First-principles data

| compound | system | functional | remark | Zr 3d5/2 binding energy shift relative to the substrate peak [eV] |
|---|---|---|---|---|
| surface-hydroxylated m-ZrO2(-111) (4.5 OH_br/nm²) | surface Zr atom (bonded to 6 O, and to O of the adsorbate; 1.3 Å below the adsorbate-free surface's top heavy atom) beside reacted H2O2 (split into HO2 (on Zr) and H (on O)), 0.75 nm⁻² coverage | PBEsol ΔSCF on r2SCAN+rVV10 geometries | its lab check passed, but had no case like this; other products may be lower; less sure for a transition metal in a compound | 0.41 |